According to r²SCAN+SOC, a Ge-on-Si substitution (GeSi) in Pd5SnSi in P4/mmm (1 out of 4) has a DOS near EF (about ±0.4 eV) of 0.201 states/eV per atom.
At the r²SCAN+rVV10 level, a sheet of W2N3 in P63/mmc (1 layer) shows a vacuum work function of 7.23 eV.
According to LDA, NbRh2Al in P4/mmm (remark: doubtful: it includes the strain energy of another functional's geometry) has a formation energy of -0.79 eV atom⁻¹.
At the GGA-PBEsol level, the (110) surface of CrCo5Ga4 in P4/mmm (4.0 Å film) shows a net magnetic moment μ of 0.32 μB per atom.
At the r²SCAN+rVV10 level, the (11-20) surface of Zr2Ni3CuGa2 in P3m1 (10.2 Å film) shows a vacuum work function of 4.44 eV.
At the HSEsol level, the (010) surface of Sr2Ag2Ge in C2/c (11.9 Å film) shows a theoretical band-gap energy of 0.00 eV.
At the N12 level, Au substituting for Ag (next to 8 Ag and 4 Zn) in Ag4Zn in C2/m (1 in 28) (remark: doubtful: it includes the strain energy of another functional's geometry) shows a substitutional energy of -0.28 eV.
According to GGA-PBEsol, a neutral Se vacancy (VSe) (site 2 of 3) in a sheet of Hf2Pt2S3Se5 (36 atoms per supercell, pure elements as reference) has a defect formation enthalpy ΔHf of 1.00 eV.
At the r²SCAN level, a (100) film of YCo2BGe (film thickness ~7 Å, plane indexed on the ordered lattice) shows a DOS near EF (about ±0.2 eV) of 0.464 states/eV per atom.
According to rVV10, W2SeTe3 in Pmc21 (remark: doubtful) has a directionally averaged hole effective mass (harmonic mean) of 1.247 m₀.
At the SevenNet-0+D3(BJ) (machine-learned potential) level, a neutral Al vacancy (VAl) (site 4 of 6) in In2Al6As3Sb5 in R3m (48 atoms per supercell, pure elements as reference) shows a defect formation enthalpy ΔHf of 2.41 eV.
According to GGA-PBEsol, FePt3Ni4(010) surface in Immm (9.4 Å thick film) (remark: doubtful) has an electron spin polarization in an energy window around EF of -47.50 %.